Simulation summary

LAK on r2SCAN geometries predicts that an O atom (bonded to 2 In and 2 Ga; 3.92 Å from the defect) at an O vacancy holding two H (charge +2; as one H on metal and a hydroxyl; the missing O was bonded to 3 In and 1 Ga; nearest metals Ga at 2.0 Å, In at 2.1 Å, In at 2.2 Å, In at 2.4 Å and In at 3.6 Å) in amorphous In-Ga oxide (In:Ga = 3:1) (remark: such values missed their lab check; a learned potential made the glass) has a ¹⁷O quadrupolar coupling constant C_Q of 1.05 MHz. r2SCAN predicts that an O atom (bonded to 2 Ga and 1 Zn; to 1 Ga and 3 Zn without the defect; 1.56 Å from the defect) at an O vacancy (charge +2; the missing O was bonded to 2 Ga and 1 Zn; nearest metals Ga at 1.6 Å, Ga at 2.0 Å, Zn at 2.0 Å, Zn at 3.0 Å and Zn at 3.4 Å) in amorphous oxide of Ga and Zn in the atomic ratio 1:1 (remark: such values missed their lab check; a learned potential made the glass; includes a lasting rearrangement of the glass) has a ¹⁷O quadrupolar coupling constant C_Q of 5.16 MHz and an electric field gradient asymmetry parameter of 0.14. HSE06 on r2SCAN geometries gives an O atom (neighbours Ga at 1.91 Å (which has 4 O), Ga at 2.04 Å (5 O), In at 2.20 Å (6 O); 3.63 Å from the defect) at interstitial H (charge -1; as H on metal; nearest metals Ga at 1.7 Å, In at 2.1 Å, Ga at 2.5 Å, Ga at 3.1 Å and Ga at 3.4 Å) in amorphous oxide of In and Ga in the atomic ratio 1:2 (remark: such values missed their lab check; a learned potential made the glass; usually not the lowest form at this charge) a ¹⁷O quadrupolar coupling constant C_Q of 4.00 MHz and an electric field gradient asymmetry parameter of 0.60. HSE06 on r2SCAN geometries predicts that an O atom (bonded to 1 In and 2 Ga; to 1 In, 2 Ga and 1 Zn without the defect; 3.14 Å from the defect) at an O vacancy (charge 0; the missing O was bonded to 2 In and 2 Ga; nearest metals Ga at 1.8 Å, In at 1.9 Å, Ga at 2.4 Å, In at 2.6 Å and Ga at 3.4 Å) in low-density a-InGaZnO₄ model with ρ = 5.53 g·cm⁻³ (remark: such values missed their lab check; a learned potential made the glass) has a ¹⁷O quadrupolar coupling constant C_Q of 4.95 MHz. HSE06 on r2SCAN geometries predicts that an O atom (bonded to 4 In; 2.58 Å from the defect) at interstitial H (charge +1; as a hydroxyl; nearest metals In at 2.7 Å, In at 2.7 Å, In at 2.7 Å, In at 3.2 Å and In at 3.2 Å) in a-InGaZnO (In:Ga:Zn = 10:1:1) (remark: such values missed their lab check; a learned potential made the glass; the structure isn't a minimum in HSE06) has a ¹⁷O quadrupolar coupling constant C_Q of 2.38 MHz. HSE06 on r2SCAN geometries gives an O atom (bonded to 1 In and 3 Zn; 2.55 Å from the defect) at interstitial H (charge -1; as H on metal; nearest metals Zn at 1.6 Å, In at 1.8 Å, Zn at 2.3 Å, Zn at 3.3 Å and In at 3.4 Å) in amorphous oxide of In and Zn in the atomic ratio 1:2 (remark: such values missed their lab check; a learned potential made the glass; usually not the lowest form at this charge) a ¹⁷O quadrupolar coupling constant C_Q of -1.62 MHz. r2SCAN gives an O atom (bonded to 3 Ga and 1 Zn; 2.90 Å from the defect) at an O vacancy holding two H (charge +2; as one H on metal and a hydroxyl; the missing O was bonded to 3 Ga; nearest metals Ga at 1.9 Å, Ga at 2.0 Å, Ga at 2.1 Å, Zn at 3.0 Å and Ga at 3.1 Å) in amorphous oxide of Ga and Zn in the atomic ratio 5:1 (remark: such values missed their lab check; a learned potential made the glass) a ¹⁷O quadrupolar coupling constant C_Q of 4.80 MHz and an electric field gradient asymmetry parameter of 0.07. HSE06 on r2SCAN geometries gives an O atom (bonded to 2 In and 1 Ga; 3.77 Å from the defect) at interstitial H (charge +1; as a hydroxyl; nearest metals Ga at 2.5 Å, In at 2.7 Å, Zn at 2.8 Å, Ga at 3.1 Å and In at 3.1 Å) in amorphous In-Ga-Zn oxide (In:Ga:Zn = 3:2:1) (remark: such values missed their lab check; a learned potential made the glass; includes a lasting rearrangement of the glass) a ¹⁷O quadrupolar coupling constant C_Q of -3.75 MHz.